compound, space group, case, functional, remark, result
a-In-Zn-O (cation ratio In:Zn = 5:1), -, "O atom (bonded to 2 In and 2 Zn; 3.62 Å from the defect) at interstitial H (charge +1; as a hydroxyl; nearest metals In at 2.4 Å, Zn at 2.5 Å, In at 2.6 Å, Zn at 2.9 Å and In at 3.2 Å)", HSE06 on r2SCAN geometries, such values missed their lab check; a learned potential made the glass, oxygen-17 quadrupolar coupling C_Q 1.25 MHz
cubic RhSi, "P2_13, no. 198", -, TASK, not checked against measurements, Sharvin conductance per unit area through the (001) plane 0.0948 ×10¹⁵ S/m²; Sharvin conductance per unit area through the (110) plane 0.0975 ×10¹⁵ S/m²; Sharvin conductance per unit area through the (111) plane 0.0992 ×10¹⁵ S/m²; orientation-averaged ballistic conductance per unit area 0.0975 ×10¹⁵ S/m²
4H-SiC, -, "Al dopant on a Si site (Al_Si), 4H polytype, charge 0, spin 1/2, on the hexagonal site of Si, about C1 symmetry, nucleus: Si with 4 C at 1.86 to 1.90 Å, 1.86 Å from the atom with the most spin", HSE06, "the cell is far too small for this state; sensitive to the k-mesh; rough, as it's sensitive to the k-mesh; the isotropic part lacks core polarization", ²⁹Si a_iso 15.2 MHz; anisotropic part b of the silicon-29 hyperfine interaction (where A∥ = a + 2b) -1.61 MHz
the aqueous oxidation of the Si-H bond of Si(GeH3)(SiH3)(OH)-H (a cluster model of SiGe) by H2O2, -, "3 further explicit waters, etchant at 1 mol/L, multistep oxidation", LC-ωPBE-D3(BJ)/SMD//B3LYP-D4, "this method missed its lab check; in ωB97M-V/SMD it lies below a neighboring minimum, so is no barrier from that side", "relative Gibbs energy of TS1 (Si-O bond forming and H transfer, 25 °C, separated reactants taken as zero) 74.1 kJ mol⁻¹"
amorphous In-Ga-Zn oxide (In:Ga:Zn = 3:2:1), -, "O atom (bonded to 2 In and 1 Ga; 3.97 Å from the defect) at interstitial H (charge +1; as a hydroxyl; nearest metals Ga at 2.4 Å, In at 2.6 Å, In at 2.9 Å, In at 2.9 Å and In at 3.1 Å)", r2SCAN, such values missed their lab check; a learned potential made the glass; includes a lasting rearrangement of the glass, oxygen-17 quadrupolar coupling C_Q 5.08 MHz; asymmetry parameter of the nuclear quadrupole interaction 0.26
SiF2I bound to the silicon-terminated (10-11) face of hexagonal-phase MoSi2, -, -, r2SCAN+rVV10//rev-vdW-DF2, the same calculation in rev-vdW-DF2 missed its lab check, "formation energy ΔE_f with respect to gaseous HF, SiH4, HI and H2 -4.41 eV"
O dangling bond (backed by one Si) with added H near the interface of SiO2 on Si0.75Ge0.25(110) strained to Si, -, at a depth of 5.8 Å in amorphous SiO2 from interface 1, HISS, one site in one model; a lower structure may be missing; the same calculation in HSE06 missed its lab check, "binding energy of H relative to a free H atom (positive if bound), charge state 0 before and after binding 5.50 eV; binding energy (BE) relative to gas-phase atomic H (E_F − E_VBM = 0 in Si0.75Ge0.25, positive means bound) 5.05 eV; hydrogen binding energy referenced to the isolated atom (Fermi energy at the center of the Si0.75Ge0.25 bandgap, positive if favorable) 4.47 eV; binding energy relative to an isolated H atom with the Fermi level at the conduction band minimum of Si0.75Ge0.25 (positive = bound) 3.89 eV"
fcc Al Σ3 [1-10] ATGB with (331)/(5 5 11) planes, -, -, LAK + Landauer transport, the same calculation in r2SCAN missed its lab check, resistance–area product (RA) 0.230 fΩ m²; mean probability of electron backscattering into the (331) grain for incidence from that grain 22.8 %; mean probability of electron backscattering into the (5 5 11) grain for incidence from that grain 25.2 %; Landauer G/A 1.044 ×10¹⁵ S/m²
Ta, "Im-3m, no. 229", "under (123)[11-1] shear, all other stress components relaxed", r2SCAN, -, relative volume change at 1.4% shear strain 0.0 %; relative volume change at 3.5% shear strain 0.0 %; relative volume change at 7% shear strain 0.2 %; relative volume change at 8.8% shear strain 0.2 %; relative volume change at 9.6% shear strain 0.3 %; relative volume change at 10.5% shear strain 0.3 %
amorphous Al2O3 surface with an OH density of 7.2 nm⁻², -, "reaction [C5H7O2]* + Mo(cht)(CO)3 → [C5H7O2]Mo(cht)(CO)2* + CO (Mo(cht)(CO)3 = tricarbonyl(cycloheptatriene)molybdenum) at a full inhibitor layer of acetylacetone (enol) (bound by Hacac + OH* → C5H7O2* + H2O; 3.6 per nm²), less one molecule per cell,, cell footprint 1.11 nm², gas pressure set to 10 Pa", transition-state theory on rev-vdW-DF2//r2SCAN+rVV10, "not checked against measurements; a lower path may exist; from a constrained structure, not a true saddle; one patch of a glass that a learned potential made; the slab has a lower form; the top may be a constrained point on the way into the layer; with estimated vibrations", "lg(r_net / s⁻¹) per site, competing pathways excluded, T = 150 °C -29.2; lg(r_net / s⁻¹) per site, competing pathways excluded, T = 250 °C -24.0; lg(r_net / s⁻¹) per site, competing pathways excluded, T = 350 °C -20.5"
amorphous In-Zn oxide (In:Zn = 1:3), -, "O atom (bonded to 2 In and 2 Zn; 3.42 Å from the defect) at interstitial H (charge +1; as a hydroxyl; nearest metals Zn at 2.3 Å, In at 2.7 Å, Zn at 2.7 Å, Zn at 2.8 Å and In at 2.8 Å)", r2SCAN, "not checked against measurements; a learned potential made the glass; without the cell's charged background, about 0.2 eV higher per unit of positive charge; with the core hole its sign may differ", "initial-state O 1s core-level binding energy shift relative to the O average in the defect-free film 0.12 eV; ΔE_B(O 1s, initial state) with respect to the same site in the defect-free cell -0.01 eV"
a-In–Ga–Zn–O with cation ratio In:Ga:Zn = 1:1:2, -, O atom (of those within 4 Å) whose 1s level changes most at an O vacancy holding two H (charge 0), r2SCAN, such values missed their lab check; a learned potential made the glass; some sites include a lasting rearrangement of the glass, "5-site mean of the magnitude of C_Q = eQV_zz/h for O-17 3.12 MHz; min abs(C_Q) of ¹⁷O over 5 sites 1.76 MHz; maximum magnitude of the ¹⁷O quadrupolar coupling constant C_Q over 5 sites 5.32 MHz; ¹⁷O C_Q magnitude std. dev. (1σ, 5 sites) 1.61 MHz"
bare Co(0001), -, "reaction hexyne → C6H9* + H* (by C-H scission; hexyne = 3-hexyne), 0.84 nm² cell, gas at 10 Pa", transition-state theory on rev-vdW-DF2//r2SCAN+rVV10, this method missed its lab check on sticking probabilities; assumes that the H is carried off, "lg(r_net / s⁻¹) per site, competing pathways excluded, T = 150 °C 4.5; lg(r_net / s⁻¹) per site, competing pathways excluded, T = 250 °C 4.4; lg(r_net / s⁻¹) per site, competing pathways excluded, T = 350 °C 4.4; lg(r_net / s⁻¹) per site, competing pathways excluded, T = 450 °C 4.3"
ZrTi2Ni9, "R-3m, no. 166", after r2SCAN structural relaxation, r2SCAN, -, "(ρ₀λ)_a, constant mean free path 63.8 ×10⁻¹⁶ Ω m²; ρ₀λ product along c (constant mean free path approximation) 30.6 ×10⁻¹⁶ Ω m²; product of bulk resistivity and electron mean free path ρ_0λ (constant λ, conductivity averaged over directions) 46.8 ×10⁻¹⁶ Ω m²"
a-In–Ga–Zn–O with cation ratio In:Ga:Zn = 1:2:1, -, "Ga atom (bonded to 4 O; 2.96 Å from the defect) at interstitial H (charge +1; as a hydroxyl; nearest metals Ga at 2.5 Å, In at 2.7 Å, Zn at 2.7 Å, In at 2.9 Å and Ga at 2.9 Å)", r2SCAN, "not checked against measurements; a learned potential made the glass; without the cell's charged background, about 0.2 eV higher per unit of positive charge; with the core hole its sign may differ", "initial-state Ga 1s core-level binding energy shift relative to the Ga average in the defect-free film 0.20 eV; ΔE_B(Ga 1s, initial state) with respect to the same site in the defect-free cell -0.02 eV"
the reaction SiH4* → SiH3* + H* on Mo(110) precovered with 10.7 F per nm², -, 1.12 nm² cell, r2SCAN+rVV10//rev-vdW-DF2, "not checked against measurements; the layer rearranges into a higher form than its reference, and a lower one may exist; an adsorbed state may be short-lived; it may split as it lands; the layer has a lower arrangement that the search missed", "surface reaction energy ΔE, each adsorbate in its own cell -0.96 eV"
polar orthorhombic (Pca21) ZrO2 with Ce on 12.5% of the cation sites, -, "(001) film at -2% biaxial strain, one quasi-random Zr28Ce4O64 cell", r2SCAN, not checked against measurements, a 5.217 angstrom; cell parameter b 5.021 angstrom; lattice constant c 5.226 angstrom
the reaction BHCl2* → BHCl* + Cl* on Cu(111), -, -, optB88-vdW//rev-vdW-DF2, the same calculation in rev-vdW-DF2 missed its lab check, activation energy (E_a) relative to the adsorbed reactant state 0.23 eV; transition-state energy referenced to the vapor-phase reactant -0.39 eV
Ge, Fd-3m, "interstitial Cu at the extrinsic stacking fault on (111), charge +1", r2SCAN (VASP), not checked against measurements, E_seg at the lowest-energy site in or beside the fault (negative means bound) -0.075 eV
reaction Ru(C6H6)(chd)* → Ru(cyclo[CH2CHCHCHCHCH])(C6H6)* + H* on Ru(0001) precovered with 7.5 O per nm², -, "1.59 nm² cell, chd: 1,3-cyclohexadiene", optB88-vdW//rev-vdW-DF2, the same calculation in rev-vdW-DF2 missed its lab check on clean surfaces' barriers; any barrier to entering the layer is left out, transition-state energy referenced to the vapor-phase reactant -0.25 eV
a-InGaZnO4, -, "H atom (neighbours Ga at 1.60 Å (which has 3 O); nearest O at 2.62 and 2.77 Å) at an O vacancy holding one H (charge 0; as H on metal; the missing O was bonded to 1 In, 1 Ga and 1 Zn; nearest metals Ga at 1.8 Å, In at 2.0 Å, Zn at 2.5 Å, Zn at 2.8 Å and Ga at 3.6 Å)", HSE06 on r2SCAN geometries, a learned potential made the glass; it may ionize in a larger cell; this form is never the stable one in HSE06, s-projected atomic spin population (PAW sphere) 0.025 electrons
the gas-phase dissociative electron attachment e⁻ + Fe(CO) → Fe⁻ + CO, -, -, CCSD(T)//ωB97X-D3(BJ), not checked against measurements; a ground state's spin is unsure; the neutral has a lower form, minimum energy thermochemically required for the reaction at 0 K 0.15 eV
the Al adatom on Ca-terminated C15 Al2Ca(100), -, "ideal cut, lowest-energy termination", PBEsol + transition-state theory with r2SCAN vibrations, the same calculation in r2SCAN missed its lab check on pure metals' adatoms; this ideal face wouldn't be stable in equilibrium, log10 of the defect diffusion coefficient in cm²/s at 300 °C along the slower of two orthogonal surface directions -8.6; log10 of the surface mass-transport diffusivity δD (cm³/s) at 100 °C along the slower of two perpendicular surface axes of the stoichiometric crystal -27.1; log10 of the surface mass-transport diffusivity δD (cm³/s) at 300 °C along the slower of two perpendicular surface axes of the stoichiometric crystal -21.0; log10 of the surface mass-transport diffusivity δD (cm³/s) at 400 °C along the slower of two perpendicular surface axes of the stoichiometric crystal -19.3
gas-phase dissociative ionization e⁻ + EtCOMe → CH3CO + C2H5⁺ + 2 e⁻, -, parent molecule: 2-butanone, CCSD(T)//ωB97X-D3(BJ), -, minimum energy thermochemically required for the reaction at 0 K 11.62 eV